{"formula": "gas-phase dissociative electron attachment e⁻ + AlMe3(thf) → AlMe2(thf) + CH3⁻", "case": "thf: tetrahydrofuran", "xc": "ωB97M-V//ωB97X-D3(BJ)", "remark": "not checked against measurements", "0 K thermochemical limit for the reaction [eV]": 3.77}
{"formula": "RhAl (CsCl prototype), Σ5 (310)[001] symmetric tilt GB, Ta on Rh site", "case": "0.84 nm² per solute atom", "xc": "r2SCAN meta-GGA", "remark": "not checked against measurements", "effect of solute on work of separation, per solute atom, Rice-Wang (positive = cohesion-enhancing, negative = embrittling), ground-state solute site on either fracture surface [eV]": 0.57, "change in work of separation per unit area (solute at its most stable site on either fracture surface) [J m⁻²]": 0.11, "FS segregation energy of the solute from a substitutional site in bulk RhAl, minimum-energy site on either fracture surface (negative = bound) [eV]": -1.42}
{"formula": "disilicon dinitride oxide", "sg": "Cmc2_1", "case": "P-H pair (P_Si–H_i), charge -1, spin 1/2, about C1 symmetry, nucleus: Si with 1 O at 1.62 Å and 3 N at 1.72 to 1.73 Å, 2.74 Å from the atom with the most spin", "xc": "HSE06 hybrid DFT", "remark": "this charge is never the stable one; the isotropic part lacks core polarization", "²⁹Si isotropic hf coupling (Axx + Ayy + Azz)/3 [MHz]": -9.47, "²⁹Si dipolar hyperfine coupling T (A∥ = a_iso + 2T) [MHz]": -0.89}
{"formula": "quartz (silica)", "sg": "P3_221", "case": "H-H pair (H_i–H_i), charge -1, spin 1/2, about C2 symmetry, nucleus: Si with 2 H at 1.63 Å and 4 O at 1.68 to 1.73 Å, 1.63 Å from the atom with the most spin", "xc": "HSE06 hybrid DFT", "remark": "this charge is never the stable one; the isotropic part lacks core polarization", "smallest-magnitude principal value of the ²⁹Si hyperfine tensor [MHz]": 35.6, "middle principal silicon-29 HFC value by magnitude [MHz]": 71.2, "largest-magnitude principal component of A(²⁹Si) [MHz]": 75.7}
{"formula": "gaseous MoO2⁺", "case": "doublet, cation of: molybdenum dioxide", "xc": "ωB97X-D3(BJ)", "Mo Hirshfeld charge [e]": 1.36, "Hirshfeld (stockholder) charge of each O atom [e]": -0.18, "unpaired spin population on molybdenum from Hirshfeld analysis": 0.91, "unpaired spin population on each oxygen from Hirshfeld analysis": 0.05}
{"formula": "niobium trialuminide", "sg": "I4/mmm", "case": "substitutional Cu on the Nb site (CuNb), TiAl3 prototype, Pearson symbol tI8", "xc": "RPBE + defect scattering theory", "remark": "not checked against measurements; only the initial slope, as a whole at.% may add far less; may not be converged with the cell's size", "orientationally averaged specific residual resistivity (dilute limit) [μΩ cm per at.%]": 84.6}
{"formula": "BaIr2B2", "sg": "I4/mmm", "case": "r2SCAN structure", "xc": "LAK + Boltzmann transport with a constant mean free path", "remark": "not checked against measurements", "[ρ(B) − ρ(0)]/ρ(0) (orbital, B ⊥ J, mean of three axes, Bλ = 100 T nm) [%]": 1.3, "[ρ(B) − ρ(0)]/ρ(0) (orbital, B ⊥ J, mean of three axes, Bλ = 1000 T nm) [%]": 49, "orbital Δρ/ρ (B ∥ I, three-axis average, Bℓ = 100 T nm) [%]": 0.39, "orbital Δρ/ρ (B ∥ I, three-axis average, Bℓ = 1000 T nm) [%]": 9.9}
{"formula": "decomposition of surface-bound SiHF3 to surface-bound SiF3 and hydrogen adatom on Ir(211)", "xc": "r2SCAN+rVV10//rev-vdW-DF2", "remark": "the same calculation in rev-vdW-DF2 missed its lab check; it probably has a faster way to split; DFT didn't follow the whole path", "activation barrier relative to the adsorbed reactant [eV]": 0.52, "transition-state energy referenced to the vapour-phase reactant [eV]": 0.13}
{"formula": "wurtzite Al0.67Sc0.33N with La on 16.7% of the cation sites", "case": "(0001) film at +3% biaxial strain, one quasi-random Al24Sc16La8N48 cell", "xc": "DFT (PBEsol)", "remark": "the same calculation in r2SCAN+rVV10 missed its lab check", "optical dielectric constant normal to the c-axis": 6.43, "εzz^∞ (z ∥ c)": 6.72}
{"formula": "gas-phase ion-pair formation e⁻ + ZrCp(NH2)3 → ZrCp(NH2)2⁺ + NH2⁻ + e⁻", "xc": "r2SCAN-D4//ωB97X-D3(BJ)", "remark": "not checked against measurements", "0 K thermochemical limit for the reaction [eV]": 8.92}
{"formula": "a free-standing (010) film of 6 cation layers cut from monoclinic (P21/c) ZrO2", "case": "at -3% biaxial strain, bare", "xc": "r2SCAN+rVV10", "remark": "not checked against measurements; the k-mesh can miss a band edge", "average bulk-based EA of the two surfaces [eV]": 4.01}
{"formula": "clean ZnO(10-10) (wurtzite)", "case": "reaction Hf(NMe2)4 → Hf(NMe2)3* + NMe2* (dissociative adsorption), 1.34 nm² supercell", "xc": "rev-vdW-DF2//r2SCAN+rVV10", "remark": "r2SCAN+rVV10 missed its lab check on barriers; a higher saddle may lie on the way; crowded by its periodic images; the saddle covers only a later part of the step", "activation energy from the adsorbed state [eV]": 0.17, "ΔE‡ measured from the infinitely separated reactants [eV]": -3.16, "activation energy of the reverse reaction [eV]": 0.13}
{"formula": "silicon carbide", "sg": "P6_3mc", "case": "4H polytype, pure shear stress on the (0001) plane in the [1-100] direction", "xc": "RPBE", "remark": "not checked against measurements", "engineering shear strain γ at the ideal shear strength [%]": 28}
{"formula": "polar orthorhombic (Pca2_1) HfO2, Y on 3.12% of cation sites, Gd on 3.12% of cation sites, compensating O vacancies on 1.56% of O sites", "case": "stress-free, one Hf30YGdO63 SQS, monodomain, 1 = long axis, 3 = polarization direction with fluorite as the nonpolar reference", "xc": "DFT (PBEsol)", "remark": "not checked against measurements", "piezoelectric strain coefficient d33 [pm/V]": -2.2, "piezoelectric strain coefficient d31 [pm/V]": -2.1, "piezoelectric strain coefficient d32 [pm/V]": -2.1, "piezoelectric strain coefficient d15 [pm/V]": -2.4, "piezoelectric strain coefficient d24 [pm/V]": 7.4, "thin-film piezoelectric coefficient d33,f along c, substrate-clamped [pm/V]": -3.53}
{"formula": "GeS2 glass", "case": "reaction Ge-S + H2O → Ge-OH + H-S of one molecule with one Ge-S bond, one bond chosen as representative, 2.23 Å long, coordination 4 S at the attacked Ge and 2 Ge at the leaving S, angle at that S 109°", "xc": "PBE0-D3(BJ) on r2SCAN+rVV10 geometries", "remark": "a learned potential made the glass", "calculated band gap at Γ of the host cell before the molecule is added [eV]": 2.79, "calculated HOMO–LUMO gap of the reactant-complex cell at Γ [eV]": 3.03, "calculated Eg(Γ) at the transition state [eV]": 2.91, "calculated band gap Eg of the simulation cell (Γ point, product) [eV]": 2.79}
{"formula": "reaction Cu(hfac)2* → Cu(CF3C(O)CC(CF3)O)(hfac)* + H* on Al-terminated θ-CuAl2(001) precovered with 21.9 Cu per nm²", "case": "1.83 nm² cell, hfac: hexafluoroacetylacetonate", "xc": "RPBE//rev-vdW-DF2", "remark": "the surface itself rearranges; the layer rearranges into a lower form than its reference; it may split as it lands; counts from the reactant's rearranged layer; the layer is metastable", "activation barrier relative to the adsorbed reactant [eV]": 2.14}
{"formula": "bare a-InGaZnO4 surface", "case": "surface Zn atom (bonded to 3 O, and to N of the adsorbate; 1.5 Å below the adsorbate-free surface's top heavy atom) beside intact adsorbed ZrCp(NMe2)3, surface coverage 0.86 nm⁻²", "xc": "HSE06 ΔSCF on r2SCAN+rVV10 geometries", "remark": "its lab check passed, but had no case like this; one small patch, and a learned potential made the glass; its calibration, in a metal, may not carry over; at best metastable, as a reacted form is lower", "Zn 2p3/2 binding energy (referenced to the vacuum level of the adsorbate-free surface, calibrated to one measured line) [eV]": 1027.25}
{"formula": "pristine Ru(0001)", "case": "reaction [C2F3O2]* + Ru(tmm)(CO)3 → [C2F3O2]Ru(tmm)(CO)2* + CO (Ru(tmm)(CO)3 = tricarbonyl(trimethylenemethane)ruthenium) at a full inhibitor layer of CF3COOH (bound by CF3COOH → C2O2F3* + ½ H2; 6.3 per nm²), less one molecule per cell,, 1.57 nm² supercell, gas pressure 10 Pa", "xc": "transition-state theory on optB88-vdW//r2SCAN+rVV10", "remark": "not checked against measurements; a higher saddle may lie on the way; an unconfirmed saddle; with estimated vibrations", "log10 k_fwd (k_fwd in s⁻¹, adsorbed reactant) at 250 °C": -11.5}
{"formula": "diamond cubic silicon", "case": "Sb–vacancy pair (SbSi–VSi), charge -2, spin 1/2, about D3d symmetry, nucleus: Si with 3 Si at 2.34 to 2.39 Å and 1 Sb at 2.82 Å, with the most spin, mean of 6 alike", "xc": "HSE06 hybrid DFT", "remark": "probably depends on the cell's size; sensitive to the k-mesh; rough, as it's sensitive to the k-mesh; the isotropic part lacks core polarization", "²⁹Si isotropic hf coupling (Axx + Ayy + Azz)/3 [MHz]": -49.1, "²⁹Si dipolar hyperfine coupling T (A∥ = a_iso + 2T) [MHz]": -6.57}
{"formula": "clean (0001) surface of β-Si3N4", "case": "C atom (in C2H3O; bonded to 3 H and C) of reacted acetic acid (split into C2H3O (on N and Si) and OH (on Si)), surface coverage 0.67 nm⁻²", "xc": "r2SCAN ΔSCF on r2SCAN+rVV10 geometries", "remark": "its lab check passed, but had no case like this; the surface is metastable, as it has a lower form; other products may be lower", "C 1s binding energy (referenced to the vacuum level of the adsorbate-free surface, calibrated to one measured line) [eV]": 291.24}
{"formula": "AlH3(N(CH3)3) adsorbed on Al/Sc-terminated Al3Sc(111) precovered with 16.4 Al per nm²", "case": "1.16 nm² cell", "xc": "rev-vdW-DF2", "remark": "this method missed its lab check on clean surfaces; the surface itself rearranges", "adsorption energy, with more negative values meaning stronger binding [eV]": -1.26}
{"formula": "α phase of the clean GaAs(001)-c(4×4) surface", "case": "reaction SiH4(g) → SiH3* + H* (dissociative adsorption; SiH3 goes to the As atom and H to the Ga atom) at the two atoms of one dimer (bare Ga and bare As), middle dimer of the dimer group, 1.28 nm² slab cell", "xc": "rev-vdW-DF2//r2SCAN+rVV10", "remark": "r2SCAN+rVV10 missed its lab check on barriers", "activation energy from the adsorbed state [eV]": 1.09, "ΔE‡ measured from the infinitely separated reactants [eV]": 0.82, "activation energy of the reverse reaction [eV]": 1.16, "Ea,overall (largest energy increase from any state to a later one) [eV]": 1.09}
{"formula": "manganese impurity at the CSL Σ3 (111)[1-10] symmetric tilt boundary in face-centred cubic copper", "case": "0.66 nm² per solute atom", "xc": "RPBE", "remark": "only its sign in r2SCAN was checked against measurements", "effect of solute on work of separation, per solute atom, Rice-Wang (positive = cohesion-enhancing, negative = embrittling), ground-state solute site on either fracture surface [eV]": 0.04}
{"formula": "IrAl (CsCl prototype), Σ5 (310)[001] symmetric tilt GB, Cu on Al site", "case": "substitutional at an Al site 2.0 Å from the GB plane, one solute per 0.85 nm²", "xc": "r2SCAN meta-GGA", "remark": "not checked against measurements", "energy change on moving the solute from a substitutional site in bulk IrAl to the segregation site [eV]": 0.67}
{"formula": "bare TiN(100)", "case": "C atom (bonded to 3 H and C) of intact adsorbed BuNH2, coverage 0.86 per nm²", "xc": "RPBE ΔSCF on r2SCAN+rVV10 geometries", "remark": "not checked against measurements; the hole is probably overscreened in this small cell", "core-level C 1s binding-energy shift (relative to C bonded to 3 H and C in gaseous BuNH2, after adding the adsorbate-free surface's work function) [eV]": -1.70}
{"formula": "YAG (YAG)", "sg": "Ia-3d", "case": "substitutional Ga on the Y site (GaY)", "xc": "r2SCAN with HSE06 band edges", "remark": "the host's gap may be too narrow", "transition level (-2/0) above Ev [eV]": 5.02, "transition level (-2/0) below Ec [eV]": 1.23}
{"formula": "Mo(110)-(2×1)-O (θ = 1/2, 3-fold hollow sites)", "case": "intact adsorbed trisilylamine, surface coverage 0.89 nm⁻²", "xc": "r2SCAN on r2SCAN+rVV10 geometries", "remark": "at best metastable, as a reacted form is lower", "work function (WF) of the surface with the adsorbed species [eV]": 4.34}
{"formula": "gas-phase dissociation InMe(dmae) → InMe + dmae", "case": "dmae: 2-dimethylaminoethoxo", "xc": "ωB97M-V//ωB97X-D3(BJ)", "remark": "not checked against measurements", "0 K bond dissociation energy [eV]": 2.38}
{"formula": "monoclinic hafnium oxide", "sg": "P2_1/c", "case": "substitutional Co on the Hf site (CoHf), lowest-energy structure taken separately for each charge", "xc": "DD-r2SCAN", "remark": "not checked against measurements", "Ω_rel for q = -2 with EF at the valence-band maximum [Å3]": 3.6, "ΔV_rel (q = -2, EF = EC) [Å3]": 1.1}
{"formula": "hydrogenated amorphous silicon carbonitride (SiCN:H) with 21% H (modelled as Si46N32C26H28)", "case": "one H2O molecule, at one cell's bottleneck, in a ring of 4 Si, 3 C and 1 N atoms, centred 1.4 Å from the nearest atom of the undisturbed glass, closest contact H to C 1.51 Å", "xc": "transition-state theory on r2SCAN+rVV10", "remark": "not checked against measurements; the glass is a bond-switching model; may hold only below about 10^1 Pa; for the intact gas, which may also react with the glass; a lower path may be missing; uncertain by an order of magnitude or more; a real film may be far more permeable", "base-10 logarithm of the gas permeability of that cell in mol/(m·s·Pa) at 25 °C in the dilute limit": -107.9}
{"formula": "O vacancy with 2 added F atoms near the amorphous Al2O3/amorphous InGaZnO4 interface", "case": "0.7 Å into the a-InGaZnO4 from interface 2", "xc": "TASK", "remark": "one site in one model; the same calculation in HSE06 missed its lab check", "(+2/0) charge transition level above the a-InGaZnO4 VBM [eV]": 0.25}
{"formula": "Zn vacancy with added 2 H near the interface of amorphous Al2O3 on amorphous InGaZn4O7", "case": "2.4 Å into the a-InGaZn4O7 from interface 1", "xc": "HSE06 hybrid DFT", "remark": "one site in one model; includes a wider rearrangement of the stack; not checked against measurements", "energy of reaction for passivation, atoms referenced to H2 molecules, Fermi energy at midgap of a-InGaZn4O7 (negative = exothermic) [eV]": -4.68}